According to HSE, orthorhombic WRh$_{2}$ (No. 71) has a density of states N(E) averaged over approximately E$_{F}$ ± 0.2 eV of 0.604 states/eV per atom, a mean Fermi velocity ⟨v$_{F}$⟩ of 6.020 10⁵ m/s, a Voigt–Reuss–Hill shear modulus of 145.8 GPa, a Hill-averaged Young's modulus of 379.1 GPa, a Poisson's ratio ν$_{H}$ in the Hill approximation of 0.301 and a v$_{L}$ (polycrystal) of 5.793 km s⁻¹. At the HSE level, MgCd4SeTe4 (Imm2) (remark: without LO-TO splitting) shows a highest-frequency Γ mode without LO–TO splitting of 267 cm-1. At the r²SCAN level, tetragonal TiSiC$_{2}$ (No. 115) shows a computed band gap of 0.82 eV. At the HSE level, monoclinic Nb$_{10}$CoRh (No. 12) (+3% biaxial strain in (100), no Poisson relaxation) shows a density of states N(E) averaged over approximately E$_{F}$ ± 0.4 eV of 0.749 states/eV per atom, a strain energy E$_{s}$ of 38.27 meV per atom and a mean biaxial stress (tension positive) of 11.41 GPa. At the r²SCAN level, hexagonal RbBeP (No. 187) shows a crystallographic density D$_{x}$ of 3.100 g/cc, a ⟨d$_{NN}$⟩ of 2.613 angstrom, an a of 3.758 angstrom, a c-axis length of 5.494 angstrom and an average P-site bond length (3 nearest neighbors) of 2.170 angstrom. At the AM05 level, tetragonal Pt$_{3}$Ni$_{2}$Au (No. 123) (external pressure of 10 GPa) shows a magnetization M of 0.34 μB/atom. At the PET-OMat-S (machine-learned potential) level, tetragonal MgCdZn$_{2}$S$_{4}$ (No. 82) shows a volume of 22.3 Å³ per atom. According to r²SCAN, trigonal Si$_{3}$C (No. 156) has an a of 3.403 angstrom, a c-axis length of 5.871 angstrom, a crystallographic density D$_{x}$ of 2.716 g/cc, a ⟨d$_{NN}$⟩ of 2.027 angstrom, a distance from silicon to the closest atom in its first coordination shell of 1.918 angstrom and a distance from silicon to the furthest atom in its first coordination sphere of 2.349 angstrom.